Computed values

[r2SCAN+U] Bi3FeO6 (Cmc21): volume = 15 Å³/atom